Calculations on the reaction Cu(hfac)2* → Cu(hfac)* + hfac* on Cu(111) (hfac: hexafluoroacetylacetonate) with rev-vdW-DF2 yield a d_TS(Cu-O), breaking bond of 2.46 Å, a magnitude of the imaginary vibrational wavenumber at the saddle point, slab kept rigid of 44 cm-1, a total net Bader charge of the adsorbed species in the TS geometry of -1.02 e and a ZPE difference between transition state and initial state of 0.00 eV.